DFT results

Zn2Ga2Al3 (100) surface (C2/m), 22.8 Å thick; r2SCAN; surface energy γ: 0.78 J/m²
RuIr2NiAl4 (P4mm), Ag_Ir center (14-fold site), sublattice concentration 1/8; AM05 (remark: doubtful: it includes the strain energy of another functional's geometry); substitutional energy: 2.21 eV
Ag4Al3 (R3m), neutral Ag_Al center (site 2 of 3), 28-atom supercell; r2SCAN; average nearest-neighbor outward relaxation at the defect site: 0.023 Å; maximum host-atom displacement: 0.053 Å
InAlSe2 (010) surface (Cc), 13.0 Å thick; HSE06; calculated direct band gap: 1.995 eV
Sn7SiGe8 (Cm), neutral Ge vacancy (site 5 of 8), 48-atom cell, from the pure elements; r2SCAN (remark: doubtful: a label or description may not fit the structure that was computed); defect formation energy: 0.50 eV
Na2PtSe2 (Cmc21); r2SCAN; mean atomic volume: 22.5 Å³/atom
Au3InSb2 (I4/mmm), (100) surface, 5.9 Å film; BEEF-vdW (remark: doubtful: it includes the strain energy of another functional's geometry); surface energy γ: 0.50 J/m²
Ti3AuH3 (Pm-3n); v2-sregTM; mean density of states in a window of roughly ±0.4 eV centred on E_F: 0.530 states/eV per atom
HfGe, (001) surface slab, about 10 Å thick, with silicon in place of the outermost germanium; HSE06; calculated band gap: 0.00 eV
Sb8Te3 (C2/m), neutral Sb interstitial, 33-atom cell, Sb-rich; PET-OMAD-S (machine-learned potential) (remark: doubtful: it includes the strain energy of another functional's geometry); defect formation energy: 1.46 eV
SrAg2GeS4 (Pmn21); r2SCAN+rVV10 (remark: doubtful: it relaxed to a cell whose proportions differ from the given one's by over 8%); hole conductivity effective mass (directional harmonic mean): 0.843 mₑ
ScAlGe, (100) surface slab, ~8 Å thick, indexed on the ordered crystal's axes, outermost Al replaced by In; SCAN+rVV10; mean density of states in a window of roughly ±0.2 eV centred on E_F: 0.448 states/eV per atom